Simulation summary

* a C vacancy near the interface of SiO2 on 4H-SiC(11-20), 0.7 Å into the 4H-SiC from interface 1, at a site bonded to 4 Si, Fermi level at the VBM of 4H-SiC, against graphite: HSE06 (remark: one site in one model; includes a wider rearrangement of the stack; not converged with the cell's size; not checked against measurements) formation energy (charge +2) -0.13 eV
* HCO adsorbed on the Ir(111) surface with 1.9 preadsorbed EtCp ligands per nm², 1.61 nm² surface supercell: RPBE//rev-vdW-DF2 (remark: the same calculation in rev-vdW-DF2 missed its lab check on clean surfaces) formation energy (against CH4(g), H2O(g) and H2(g)) 1.97 eV
* SiH₃SiHSiH₃ adsorbed on Br-precovered (7.4 nm⁻²) Si-terminated Mo₃Si(110), 1.35 nm² surface supercell: rev-vdW-DF2 (remark: this method missed its lab check on clean surfaces; the layer rearranges into a higher form than its reference, and a lower one may exist) formation energy (against SiH4(g) and H2(g)) 0.57 eV
* Al(CH3)2 adsorbed on Al-terminated θ-CuAl2(001) precovered with 2.2 Me-amd per nm², 1.83 nm² cell, Me-amd: N,N'-dimethylacetamidinate: RPBE//rev-vdW-DF2 (remark: the same calculation in rev-vdW-DF2 missed its lab check on clean surfaces; the layer has a lower arrangement that the search missed) formation energy (against Al(s), CH4(g) and H2(g)) 1.64 eV
* CH₃CH adsorbed on the (101̄1) facet of Ni₂Al₃ with Al as the terminating layer: optB88-vdW//rev-vdW-DF2 (remark: the same calculation in rev-vdW-DF2 missed its lab check) formation energy (against CH4(g) and H2(g)) 0.83 eV
* cyclo[C(CH₂CH₃)(SiI)CHCHCHCH] on NiSi(010) with mixed Ni–Si termination (cell axes ordered b < a < c): RPBE//rev-vdW-DF2 (remark: the same calculation in rev-vdW-DF2 missed its lab check; some starts fell apart, so it may be short-lived) formation energy (against CH4(g), SiH4(g), HI(g) and H2(g)) 6.69 eV
* SiH₂I* on CsCl-structured RuSi(110), Ru/Si-terminated, precovered with 5.1 I nm⁻², 0.97 nm² surface supercell: r2SCAN+rVV10//rev-vdW-DF2 (remark: the same calculation in rev-vdW-DF2 missed its lab check on clean surfaces) formation energy (against SiH4(g), HI(g) and H2(g)) -1.49 eV, change in adsorption energy from the clean surface (positive if weaker) 0.93 eV
* oxygen interstitial near the heterointerface of an amorphous Al₂O₃ film on amorphous InGaZn₄O₇, 5.1 Å into the amorphous Al2O3 from interface 1, bonded to 3 Al at charge 0, bonded to 3 Al at charge -2, Fermi level at the VBM of amorphous InGaZn4O7, against O2 molecules: HISS (remark: one site in one model; not converged with the cell's size; not checked against measurements) formation energy (charge -2) 6.10 eV
* SiCl adsorbed on Ni-terminated δ-Ni2Si(100) (axes b < a < c) precovered with 9.6 SiCl per nm², 1.05 nm² surface supercell: RPBE//rev-vdW-DF2 (remark: the same calculation in rev-vdW-DF2 missed its lab check on clean surfaces; the surface itself rearranges; the layer rearranges into a higher form than its reference, and a lower one may exist; an adsorbed state may be short-lived) formation energy (against SiH4(g), HCl(g) and H2(g)) 2.38 eV, change in adsorption energy from the clean surface (positive if weaker) 3.81 eV
* dmap adsorbed on Al-terminated NiAl(100), dmap: 1-dimethylamino-2-propoxide: r2SCAN+rVV10//rev-vdW-DF2 (remark: the same calculation in rev-vdW-DF2 missed its lab check) formation energy (against CH4(g), H2O(g), NH3(g) and H2(g)) 2.21 eV
* adsorbed H atom on H-precovered Rh(211), precoverage 11.2 × 10¹⁴ cm⁻², 1.78 nm² surface supercell: rev-vdW-DF2 (remark: this method missed its lab check on clean surfaces) formation energy (against H2(g)) -0.44 eV
* interstitial O near the interface of SiO2 on Si0.75Ge0.25(001) strained to Si, 3.7 Å into the amorphous SiO2 from interface 2, bonded to 1 O + 1 Si at charge 0, bonded to 2 Si at charge -2, Fermi level at the VBM of Si0.75Ge0.25, against O2 molecules: r²SCAN (remark: one site in one model; its depth differs with its charge; not checked against measurements) formation energy (charge -1) 0.89 eV
* CH₃C(CH₂)NCCH₃ adsorbed on CoSi₂(110) exposing both Co and Si atoms: RPBE//rev-vdW-DF2 (remark: the same calculation in rev-vdW-DF2 missed its lab check; the surface itself rearranges) formation energy (against CH4(g), NH3(g) and H2(g)) 6.19 eV
* atomic H adsorbed on Ru(0001) precovered with 2.9 PF3 per nm², 1.02 nm² cell: rev-vdW-DF2 (remark: this method missed its lab check on clean surfaces) formation energy (against H2(g)) -0.59 eV, change in adsorption energy from the clean surface (positive if weaker) 0.03 eV
* adsorbed IrF on IrAl(110) (mixed Al/Ir termination, Al precoverage 15.6 nm⁻²), 1.02 nm² surface supercell: r2SCAN+rVV10//rev-vdW-DF2 (remark: the same calculation in rev-vdW-DF2 missed its lab check on clean surfaces) formation energy (against Ir(s), HF(g) and H2(g)) -0.99 eV, change in adsorption energy from the clean surface (positive if weaker) -1.86 eV